{"compound": "BiBrILaO2", "space_group": "Imm2, #44", "method": "sX-LDA", "calculated bandgap [eV]": 2.5}
{"compound": "Co3Ir2Y", "space_group": "P6/mmm, #191", "method": "MACE-MPA-0 (machine-learned potential)", "remark": "doubtful: the cell and its end members may not have kept one structure", "mixing enthalpy with respect to P6/mmm YCo5 and P6/mmm YIr5 [meV per atom]": -30.84}